Simulation summary

Q: What does optB88-vdW//rev-vdW-DF2 give for the elementary step Ta(NH₂)F₃* → Ta(NH₂)F₂* + F* on the N-terminated (101̄1) surface of ε-phase TaN (remark: this method puts whole depositions too far uphill)?
A: The energy change of the surface reaction, each species adsorbed on its own is -0.51 eV.

Q: What does r²SCAN+rVV10 give for the reaction Hf-O + H2 → Hf-H + H-O of one molecule with one Hf-O bond in HfO₂ with an amorphous structure (at one representative 2.17 Å Hf–O bond, attacked Hf coordinated by 7 O, leaving O by 4 Hf at 101°, 106° and 130° to that bond) (remark: this method missed its lab check on reaction energies; a learned potential made the glass; other bonds change too; the search is unsure in glasses with a metal; the attacked bond doesn't fully break)?
A: The reaction energy ΔE referenced to the isolated molecule and the bare glass, negative if favorable is 2.02 eV.

Q: What does optB88-vdW//r²SCAN+rVV10 give for the reaction [C2H3O2]* + Ru(tmm)(CO)3 → [C2H3O2]Ru(tmm)(CO)2* + CO (Ru(tmm)(CO)3 = tricarbonyl(trimethylenemethane)ruthenium) at a full inhibitor layer of acetic acid (bound by AcOH + OH* → C2H3O2* + H2O; 5.4 per nm²) on amorphous Al₂O₃ surface bearing 7.2 OH groups per nm² (1.11 nm² surface unit cell) (remark: not checked against measurements; one patch of a glass that a learned potential made; the reference layer relaxed to a lower form; the slab has a lower form)?
A: The reaction energy from the separated reactants to the adsorbed products is 0.43 eV and the ΔE, separated reactants → separated products is 0.64 eV.

Q: What does rev-vdW-DF2//r²SCAN+rVV10 give for the reaction O-H* + Ru(EtCp)2 → O-Ru(EtCp)* + EtCpH (Ru(EtCp)2 = bis(ethylcyclopentadienyl)ruthenium) at a full inhibitor layer of benzotriazole (bound by benzotriazole + OH* → C6H4N3* + H2O; 2.1 per nm²) on amorphous SiO₂ surface bearing 4.1 OH groups per nm² (1.45 nm² surface unit cell) (remark: not checked against measurements; one patch of a glass that a learned potential made; the separated products may be too high; the slab has a lower form)?
A: The ΔE, separated reactants → separated products is 1.77 eV.